Formula, Space group, Theory, Remark, net magnetic moment μ [μ_B/atom]
YNiSb2, P4/nmm, r2SCAN+U, -, 0.00
Hf4Ta5Si6N18, C2/m, r2SCAN meta-GGA, -, 0.00
KMg3Pd(AsO4)3, C2/c, r2SCAN meta-GGA, -, 0.00
HfW3Cl10, R-3, r2SCAN+rVV10, -, 0.00
NaHoSn2Se4, Pbam, r2SCAN meta-GGA, 4f moments left out, 0.00
Sr2Cu2ZrSe5, C2/m, HSE06 hybrid DFT, -, 0.00
Pb2Hf3O8, C2/m, r2SCAN meta-GGA, -, 0.00
Sr2InAlO5, Ima2, r2SCAN meta-GGA, -, 0.00